r2SCAN+rVV10 predicts that the reaction Ru(EtCp)(dmpd) → C14H19Ru* + H* (by C-H scission; Ru(EtCp)(dmpd) = (2,4-dimethylpentadienyl)(ethylcyclopentadienyl)ruthenium) on Cu2O(100) slab with 5.6 bridge-bonded OH per nm² (native Cu oxide model) (surface cell area 1.43 nm²) (remark: not checked against measurements) has a ΔE_rxn (separated reactants → adsorbed products) of -0.05 eV.
RPBE//rev-vdW-DF2 predicts that Mo(NH3)F3(ad) → Mo(NH3)F2(ad) + F(ad) on β-Mo2N(001) (Mo/N-terminated) (remark: this method puts whole depositions too far uphill) has a surface reaction energy ΔE, each adsorbate in its own cell of -0.17 eV.